First-principles data

Compound, Case, Functional, Remark, Result
(101) surface of α-cristobalite SiO2 at a coverage of 4.9 NH2 nm⁻², "reaction aniline → NHPh* + H* (by N-H scission, opening one of the surface's Si-O bonds), 1.63 nm² cell, gas at 10 Pa", transition-state theory on rev-vdW-DF2//r2SCAN+rVV10, "this method missed its lab check on sticking probabilities; the slab has a lower form; the surface is metastable, as it has a lower form; with estimated vibrations", "log10 k_fwd (k_fwd in s⁻¹, adsorbed reactant) at 250 °C -7.6"
a-HfO2 with a surface OH coverage of 6.7 per nm², "reaction O-[C6H11]* + MoO2Cl2 → O-MoOCl2(O[C6H11])* at a full inhibitor layer of 3-hexyne (bound by hexyne + H* → C6H11*; 2.5 per nm²), 1.19 nm² cell, gas at 10 Pa", transition-state theory on HSE06-D3(BJ)//r2SCAN+rVV10, "not checked against measurements; from a constrained structure, not a true saddle; one patch of a glass that a learned potential made; with estimated vibrations", "log10 k_fwd (k_fwd in s⁻¹, adsorbed reactant) at 400 °C -1.0"
clean copper (111) surface, "reaction RuO4 → RuO4* (between the inhibitors) at a full inhibitor layer of butylamine (bound by BuNH2 → C4H10N* + ½ H2; 6.1 per nm²), 1.48 nm² cell, gas at 10 Pa", transition-state theory on optB88-vdW//r2SCAN+rVV10, "not checked against measurements; from a constrained structure, not a true saddle; the adsorbed precursor is ionized, so this holds only at about one per cell; the top may be a constrained point on the way into the layer; with estimated vibrations", "log10 k_fwd (k_fwd in s⁻¹, adsorbed reactant) at 250 °C -4.8"
a-Al2O3 with a surface OH coverage of 7.2 per nm², "reaction [C5H7O2]* + Hf(NMe2)4 → NMe2* + [C5H7O2]Hf(NMe2)3* (Hf(NMe2)4 = tetrakis(dimethylamido)hafnium) at a full inhibitor layer of acetylacetone (enol) (bound by Hacac + OH* → C5H7O2* + H2O; 3.6 per nm²), 1.11 nm² cell, gas at 10 Pa", transition-state theory on ωB97M-V//r2SCAN+rVV10, "not checked against measurements; a higher saddle may lie on the way; from a constrained structure, not a true saddle; one patch of a glass that a learned potential made; the slab has a lower form; with estimated vibrations", "log10 k_fwd (k_fwd in s⁻¹, adsorbed reactant) at 250 °C 0.3"
bare Co(0001), "reaction [C5H14NSi]* + CoCp2 → C5H5* + [C5H14NSi]Co(C5H5)* (CoCp2 = bis(cyclopentadienyl)cobalt) at a full inhibitor layer of (dimethylamino)trimethylsilane (bound by SiMe3(NMe2) → SiC5H14N* + ½ H2; 2.0 per nm²), 1.47 nm² cell, gas at 10 Pa", transition-state theory on rev-vdW-DF2//r2SCAN+rVV10, "not checked against measurements; from a constrained structure, not a true saddle; its electronic state is in doubt; with estimated vibrations", "log10 k_fwd (k_fwd in s⁻¹, adsorbed reactant) at 250 °C -14.3"
bare W(110), "reaction [C9H15N2]* + Hf(NMe2)4 → NMe2* + [C9H15N2]Hf(NMe2)3* (Hf(NMe2)4 = tetrakis(dimethylamido)hafnium) at a full inhibitor layer of 1,3-diisopropylimidazol-2-ylidene (bound by IiPr → C9H15N2* + ½ H2; 1.3 per nm²), 1.48 nm² cell, gas at 10 Pa", transition-state theory on optB88-vdW//r2SCAN+rVV10, "not checked against measurements; from a constrained structure, not a true saddle; with estimated vibrations", "log10 k_fwd (k_fwd in s⁻¹, adsorbed reactant) at 250 °C -22.3"
amorphous Si3N4 surface with 4.3 NH2 nm⁻² and 4.3 NH nm⁻², "reaction [C2H2N3]* + Hf(NMe2)4 → NMe2* + [C2H2N3]Hf(NMe2)3 (Hf(NMe2)4 = tetrakis(dimethylamido)hafnium) at a full inhibitor layer of 1,2,4-triazole (bound by triazole + NH2* → C2H2N3* + NH3; 3.4 per nm²), 1.16 nm² cell, gas at 10 Pa", transition-state theory on rev-vdW-DF2//r2SCAN+rVV10, not checked against measurements; its edge-sharing tetrahedra may be unusually reactive; one patch of a glass that a learned potential made; the slab has a lower form; with estimated vibrations, "log10 k_fwd (k_fwd in s⁻¹, adsorbed reactant) at 250 °C -4.8"
pristine TiN(100), "reaction pyridine → C5H4N* + H* (by C-H scission, with the H going to the surface's N), 1.16 nm² cell, gas at 10 Pa", transition-state theory on rev-vdW-DF2//r2SCAN+rVV10, this method missed its lab check on sticking probabilities; its electronic state is in doubt; with estimated vibrations, "log10 k_fwd (k_fwd in s⁻¹, adsorbed reactant) at 250 °C 4.2"
clean ruthenium (0001) surface, "reaction [C4H9S]* + RuCpEt(CO)2 → Et* + [C4H9S]Ru(C5H5)(CO)2 (RuCpEt(CO)2 = dicarbonyl(cyclopentadienyl)(ethyl)ruthenium) at a full inhibitor layer of butanethiol (bound by BuSH → C4H9S* + ½ H2; 5.7 per nm²), 1.57 nm² cell, gas at 10 Pa", transition-state theory on rev-vdW-DF2//r2SCAN+rVV10, "not checked against measurements; from a constrained structure, not a true saddle; with estimated vibrations", "log10 k_fwd (k_fwd in s⁻¹, adsorbed reactant) at 250 °C -46.8"
a-TiO2 with a surface OH coverage of 4.1 per nm², "reaction MoCl5 → MoCl4* + Cl* at a full inhibitor layer of butylphosphonic acid (bound by BuPO3H2 + OH* → PC4H10O3* + H2O; 3.4 per nm²), less one molecule per cell,, 1.46 nm² cell, gas at 10 Pa", transition-state theory on rev-vdW-DF2//r2SCAN+rVV10, "not checked against measurements; from a constrained structure, not a true saddle; one patch of a glass that a learned potential made; the reference layer relaxed to a lower form; with estimated vibrations", "log10 k_fwd (k_fwd in s⁻¹, adsorbed reactant) at 400 °C 2.8"